Compound; Space group; Case; Functional; Remark; Result; observed
HfWN2; P-3m1; -; r²SCAN; -; "density of states within about 0.2 eV of the Fermi energy 0.198 states/eV per atom; average band velocity magnitude at EF 4.382 10⁵ m/s"; -
SrNbO3; Cmcm; -; GGA-PBE; -; density of states within about 0.2 eV of the Fermi energy 0.328 states/eV per atom; -
CaCu5; P6/mmm; -; r²SCAN; -; density of states within about 0.2 eV of the Fermi energy 0.404 states/eV per atom; -
Sn2CGe; P-4m2; -; optB88-vdW; -; density of states within about 0.2 eV of the Fermi energy 0.141 states/eV per atom; -
Au; Fm-3m; -; GGA-PBE; -; "density of states within about 0.2 eV of the Fermi energy 0.293 states/eV per atom; average band velocity magnitude at EF 13.28 10⁵ m/s; VRH shear modulus G 19.42 GPa; polycrystalline Young's modulus (Hill) 55.66 GPa; elastic constant C11 153.6 GPa; elastic constant C12 131.0 GPa"; shear modulus = 27 GPa (fcc), Young's modulus = 79 GPa (fcc), C11 = 192.3 GPa (fcc, 300 K), C12 = 162 GPa (cubic, 298 K)
WVSeTe3; P3m1; -; optB88-vdW; -; "density of states within about 0.2 eV of the Fermi energy 0.255 states/eV per atom; spin polarization near the Fermi level -47.32 %; highest spin moment of any atom 0.978 μB"; -
ZrNbN2; P4/mmm; -; r²SCAN; -; density of states within about 0.2 eV of the Fermi energy 0.440 states/eV per atom; -
PtCuGa; F-43m; on the lattice of PtCuAl; GGA-PBEsol; -; "density of states within about 0.2 eV of the Fermi energy 0.415 states/eV per atom; average band velocity magnitude at EF 9.149 10⁵ m/s"; -
ZrTiSi2; Pmn21; +2% biaxial strain in the (010) plane, other dimensions held; GGA-PBE; -; "density of states within about 0.2 eV of the Fermi energy 0.319 states/eV per atom; ΔE vs. the undeformed cell 13.47 meV per atom; average in-plane stress (σxx + σyy)/2 (tensile > 0) 6.308 GPa"; -
CoCuAl2; Cmme; +1.5% biaxial strain in the (001) plane; LDA (VWN); -; density of states within about 0.2 eV of the Fermi energy 0.129 states/eV per atom; -
Ta2Ru3Ni3; Pmmm; -; GGA-PBE; -; density of states within about 0.2 eV of the Fermi energy 0.912 states/eV per atom; -
PtPdCo2; Pmmm; -; WC; -; "density of states within about 0.2 eV of the Fermi energy 1.223 states/eV per atom; average band velocity magnitude at EF 2.926 10⁵ m/s; spin polarization near the Fermi level -70.19 %; highest spin moment of any atom 1.934 μB"; -
NbMoSe3Te; P3m1; +2% biaxial strain in the (0001) plane; rev-vdW-DF2; -; "density of states within about 0.2 eV of the Fermi energy 0.570 states/eV per atom; ΔE vs. the undeformed cell 8.894 meV per atom; average in-plane stress (σxx + σyy)/2 (tensile > 0) 3.302 GPa"; -
In2BAs3; P3m1; -1% uniaxial strain along [0001]; GGA-PBEsol; -; "density of states within about 0.2 eV of the Fermi energy 0.066 states/eV per atom; ΔE vs. the undeformed cell 1.033 meV per atom; uniaxial stress σ (positive in tension) -1.326 GPa"; -
Hf2P; P-62m; +3% biaxial strain in the (0001) plane, other dimensions held; MS2; -; density of states within about 0.2 eV of the Fermi energy 0.835 states/eV per atom; -
SrIn; Pm-3m; -; r²SCAN; -; "density of states within about 0.2 eV of the Fermi energy 0.524 states/eV per atom; average band velocity magnitude at EF 8.461 10⁵ m/s"; -
PbOsPAs; P3m1; -; GGA-PBEsol; -; "density of states within about 0.2 eV of the Fermi energy 0.624 states/eV per atom; average band velocity magnitude at EF 4.665 10⁵ m/s"; -
PbGe3; P3m1; on the lattice of SnGe3; GGA-PBE; -; density of states within about 0.2 eV of the Fermi energy 0.141 states/eV per atom; -
Co3Ag3Sn2; P4mm; at 10 GPa; GGA-PBE; -; "density of states within about 0.2 eV of the Fermi energy 0.747 states/eV per atom; spin polarization near the Fermi level -34.12 %; highest spin moment of any atom 0.650 μB"; -
δ′-NbN; P63/mmc; started as P63/mmc; MS2; -; "density of states within about 0.2 eV of the Fermi energy 0.191 states/eV per atom; average band velocity magnitude at EF 4.373 10⁵ m/s"; -
TiVGe4; F222; -; revPBE; -; "density of states within about 0.2 eV of the Fermi energy 0.483 states/eV per atom; VRH shear modulus G 74.61 GPa; polycrystalline Young's modulus (Hill) 181.0 GPa"; -
ZrCd2; I4/mmm; -3% biaxial strain in the (001) plane; revTPSS; -; "density of states within about 0.2 eV of the Fermi energy 0.653 states/eV per atom; average band velocity magnitude at EF 5.679 10⁵ m/s"; -
ZrTa2Nb2N5; I4/mmm; -; PBEsol+SOC; doubtful; density of states within about 0.2 eV of the Fermi energy 0.406 states/eV per atom; -
IrCu; P-6m2; -; GGA-PBEsol; -; "density of states within about 0.2 eV of the Fermi energy 1.205 states/eV per atom; average band velocity magnitude at EF 3.083 10⁵ m/s"; -
CsInMoS4; F-43m; on the lattice of CsLiMoS4; SCAN; -; density of states within about 0.2 eV of the Fermi energy 0.783 states/eV per atom; -
D022 TaGa3; -; at 6 GPa; GGA-PBE; -; "density of states within about 0.2 eV of the Fermi energy 0.183 states/eV per atom; orientation-averaged ρλ product 41.41 10⁻¹⁶ Ω m²; ρλ figure of merit for c-axis transport 34.12 10⁻¹⁶ Ω m²"; -
W3Ag; P2/m; -; WC; -; density of states within about 0.2 eV of the Fermi energy 0.655 states/eV per atom; -
NbMoPt2; Pm; +2% biaxial strain in the (001) plane, other dimensions held; r²SCAN; -; "density of states within about 0.2 eV of the Fermi energy 0.861 states/eV per atom; average in-plane stress (σxx + σyy)/2 (tensile > 0) 10.59 GPa"; -
CrMoN2; P-3m1; +2.4% biaxial strain in the (0001) plane, other dimensions held; GGA-PBE; doubtful; "density of states within about 0.2 eV of the Fermi energy 0.742 states/eV per atom; average band velocity magnitude at EF 3.989 10⁵ m/s; ΔE vs. the undeformed cell 23.32 meV per atom; average in-plane stress (σxx + σyy)/2 (tensile > 0) 16.23 GPa"; -
V6PbGe; P-6m2; -; GGA-PBE; -; density of states within about 0.2 eV of the Fermi energy 1.244 states/eV per atom; -
TaNbC2; P-6m2; -; GGA-PBE; -; density of states within about 0.2 eV of the Fermi energy 0.447 states/eV per atom; -
Ag2AuSn; P3m1; +1% biaxial strain in the (0001) plane; vdW-DF-cx; doubtful; density of states within about 0.2 eV of the Fermi energy 0.305 states/eV per atom; -